Within rev-vdW-DF2, La2Ir3RhGe4 in P-4m2 is found to have a density of states within about 0.4 eV of the Fermi energy of 0.558 states/eV per atom.
Within r2SCAN+rVV10, MgGa in P-6m2 is found to have a density of states within about 0.4 eV of the Fermi energy of 0.321 states/eV per atom.
Within r2SCAN, the neutral point defect V(Hf) (14-fold site) in trigonal Hf6BGe2 in P31m (calculated in a cell of 27 atoms) is found to have a density of states within about 0.4 eV of the Fermi energy of 0.658 states/eV per atom.
Within r2SCAN, the point defect In(Ga) (site 2 of 2) in tetragonal Ti4AuGa3 in P4/mmm (1 of 12 replaced) is found to have a density of states within about 0.4 eV of the Fermi energy of 0.736 states/eV per atom.